When the Σ21 (541)[-111] symmetric tilt grain boundary in bcc Ta is calculated with PBEsol + spin-orbit coupling + Landauer transport (remark: the same calculation in r2SCAN missed its lab check), the resistance-area product is 0.557 fΩ m², the ⟨R⟩, average electron reflection probability is 49.4 % and the Landauer conductance per unit cross-sectional area is 0.8874 ×10¹⁵ S/m².
We ran HISS + one-dimensional multiphonon theory with HSE06 coupling on a Si vacancy (V_Si) in beta-N4Si3 (net spin 1 μB at charge -1 and 0 μB at charge -2) (remark: from an extrapolated curve; other routes probably dominate; such values missed their lab check badly, and real capture can be far faster) and found that its direct non-radiative multiphonon capture cross-section for holes at room temperature, defect initially in charge state -2 is 2.1e-15 cm².
We ran HSE06-D3(BJ)//r2SCAN+rVV10 with a ωB97M-V cluster correction on the etch step (*Ge)(*GeH)2GeH + H2O(g) + H2O(g) → (*GeH)2GeH(OH) + *GeH + H2O(g) (H2O breaking the Ge-Ge back bond, with a second H2O as the proton's relay) on H-terminated Ge(110) (one H per surface Ge atom) (1.36 nm² cell) (remark: not checked against measurements) and found that its coadsorption energy E_coads of both reactant molecules (negative = bound) is -0.49 eV, its overall reaction energy (isolated reactants to isolated products) is 0.62 eV, its energy of the adsorbed products relative to the separated reactants is 0.53 eV and its energy required to desorb the volatile reaction product is 0.08 eV.
When the surface step CH3C(CH2)CH3* + O* → CH3C(CH2)CH2* + OH* on the (110) face of molybdenum is calculated with harmonic transition-state theory on RPBE//rev-vdW-DF2, the log10 of the forward rate constant in site⁻¹ s⁻¹ at 200 °C and unit coverages is -0.4, the log10 of the forward rate constant in site⁻¹ s⁻¹ at 300 °C and unit coverages is 1.9, the log10 of the forward rate constant in site⁻¹ s⁻¹ at 400 °C and unit coverages is 3.6 and the log₁₀(k_−1/s⁻¹), reverse step, per site with θ = 1 for each reacting adsorbate, T = 300 °C is 5.3.